Compound	Space group	Case	Theory	Remark	Result	observed
rhombohedral Al$_2$PAs	R$\bar{3}$m	+1.6% biaxial strain in the (0001) plane	r²SCAN-L	-	density of states within about 0.2 eV of the Fermi level 0.335 states/eV per atom; energy relative to the unstrained cell 4.425 meV/atom; mean in-plane stress, positive in tension 2.655 GPa	-
FeNi2Ag	R-3m	-	DFT (PBEsol)	-	bulk modulus 177 GPa	-
tetragonal TiMoCo$_6$ intermetallic	P4/mmm	on the lattice of TiMoRu6	vdW-DF-cx	doubtful	magnetic moment 0.5 μB per atom	-
tetragonal cadmium mercury selenide CdHgSe$_2$	I$\bar{4}$2d	-	PBEsol+D3(BJ)	-	calculated band gap 0.0 eV	-
tetragonal V$_4$MoAl intermetallic	P4/mmm	-	r²SCAN+SOC	-	density of states within about 0.4 eV of the Fermi level 0.915 states/eV per atom	-
tetragonal barium gold phosphide BaAuP	I4$_1$md	-	HISS+SOC	-	calculated band gap 0.2 eV	-
hexagonal barium palladium oxide BaPdO$_3$	P6$_3$mc	-	WC	-	electron effective mass 1.37 electron masses	-
monoclinic potassium magnesium copper sulfide KMgCuS$_2$	P2/c	-	DFT (PBEsol)	doubtful	hole mass (harmonic mean over directions) 1.397 m_e	-
orthorhombic Ta$_2$V$_2$CN	Imm2	-	DFT (PBEsol)	-	density of states within about 0.2 eV of the Fermi level 0.834 states/eV per atom; shear modulus (Hill average) 91.44 GPa; Young's modulus (Hill average) 241.4 GPa; Drude plasma energy (mean over directions) 3.108 eV; resistivity times mean free path, ρλ (mean over directions) 12.16 10⁻¹⁶ Ω m²; Poisson's ratio (Hill average) 0.320	-
rhombohedral Sn$_8$S$_3$Se$_4$Te	R3m	-	PET-MAD-S 1.6 (machine-learned potential)	without LO-TO splitting	highest zone-center phonon 223 cm⁻¹	-
hexagonal AuAl intermetallic	P6$_3$/mmc	on the lattice of AuSn	DFT (r2SCAN)	-	mean distance to the nearest neighbour 2.834 Å; mean distance from the Al site to its 6 nearest neighbours 2.877 Å	-
FeGa2Si	P63/mmc	-3.6% biaxial strain in the (0001) plane, other dimensions held	r²SCAN+rVV10+SOC	-	calculated band gap 0.0 eV	-
monoclinic potassium barium cadmium oxide K$_2$BaCd$_2$O$_4$	C2/m	-	DFT (r2SCAN)	-	calculated band gap 1.8 eV	-
cubic barium titanium niobium oxide Ba$_2$TiNbO$_6$	Fm$\bar{3}$m	at 2 GPa	MACE-MPA-0 (machine-learned potential)	-	volume 14 Å³ per atom	-
trigonal scandium nickel phosphide ScNi$_2$P$_2$	P$\bar{3}$m1	-	M06-SX	-	calculated band gap 0.0 eV	-
tetragonal bismuth oxyselenide	I4/mmm	+3% biaxial strain in the (100) plane, other dimensions held	HISS	without LO-TO splitting	highest zone-center phonon 423 cm⁻¹	-
trigonal MoSiGe	P3$_2$12	at 9 GPa	DFT (LDA)	without LO-TO splitting	highest zone-center phonon 383 cm⁻¹	-
hexagonal scandium telluride Sc$_2$Te	P6$_3$mc	-	DFT (LDA)	-	density of states within about 0.2 eV of the Fermi level 1.305 states/eV per atom	-
beta-lithium aluminide	-	+2.25% biaxial strain in the (110) plane, other dimensions held	r²SCAN+D3(BJ)-ATM	-	density of states within about 0.2 eV of the Fermi level 0.154 states/eV per atom; mean Fermi velocity 5.408 10⁵ m/s; Drude plasma energy (mean over directions) 2.638 eV; resistivity times mean free path, ρλ (mean over directions) 41.56 10⁻¹⁶ Ω m²; energy relative to the unstrained cell 6.585 meV/atom; mean in-plane stress, positive in tension 2.854 GPa	-
rhombohedral magnesium cadmium oxide MgCdO$_2$	R3m	-	TASK	-	calculated smallest direct gap 2.120 eV	-
orthorhombic barium strontium calcium oxide BaSr$_2$CaO$_4$	Cmmm	-	DFT (PBEsol)	-	static dielectric constant 25	-
tetragonal gallium aluminum nitride Ga$_3$Al$_2$N$_5$	I$\bar{4}$m2	at 6 GPa	PET-OMAD-S (machine-learned potential)	-	mean lattice thermal conductivity at 300 K 103.8 W/(m K); lattice thermal conductivity across the c axis at 300 K 124.0 W/(m K); mean lattice thermal conductivity at 300 K with a single isotope of each element 112.4 W/(m K)	Al0.4Ga0.6N (alloy, P63mc): thermal conductivity 25 W/(m K) (300 K, 0.7 um thick HVPE film on sapphire, 3-omega)
tetragonal V$_2$Mn intermetallic	I4/mmm	-1.5% biaxial strain in the (110) plane	PET-OMat-S (machine-learned potential)	-	lowest optical phonon at the zone centre (negative if imaginary) 222.5 cm⁻¹	-
KCaSb	P63/mmc	on the lattice of KSrSb	DFT (r2SCAN)	-	calculated band gap 0.8 eV	-